Calculated properties

crystal; space group; functional; remark; result
thiospinel CoRh2S4; -; HSE06; -; calculated min. direct gap 1.57 eV
VFe3Al2; Cmmm; r²SCAN; -; "mean V Bader volume 9.7 Å³; mean Fe Bader volume 16.3 Å³; mean Al Bader volume 6.6 Å³"
BaSr2Bi2; P-3m1; r²SCAN+rVV10; -; ΔE(VB1–VB2) 0.35 eV
Zr2Co3CuAl2; P3m1; r²SCAN; metallic, and in good metals electrons carry most of the heat; "K/G 1.90; compressional wave velocity 5.86 km/s; transverse acoustic velocity 3.26 km/s; mean acoustic wave velocity 3.63 km/s; characteristic Debye temperature Θ 439 K; κ_min 1.1 W m⁻¹ K⁻¹"